compound & symmetry & case & functional & result \\
\hline
K4Rh3IrO8 & R-3m & 193Ir Mössbauer spectrum & r²SCAN & Ir IS vs. Ir metal -1.49 mm/s \\
TiPt$_{6}$Cu$_{3}$ & P2$_{1}$/m & - & r²SCAN & per-atom electron population of the occupied Ti(3d) states 2.7; E$_{F}$-referenced center of mass of the occupied Ti 3d partial DOS -3.10 eV; per-atom electron population of the occupied Pt(5d) states 9.0; E$_{F}$-referenced center of mass of the occupied Pt 5d partial DOS -3.51 eV; per-atom electron population of the occupied Cu(3d) states 9.7; E$_{F}$-referenced center of mass of the occupied Cu 3d partial DOS -2.36 eV \\
GdNi$_{2}$P$_{2}$ & I4/mmm & - & r²SCAN & magnetic moment 0.0 Bohr magnetons per atom \\
BaIr4Se8 & C2/m & - & r²SCAN & incompressibility 98 GPa \\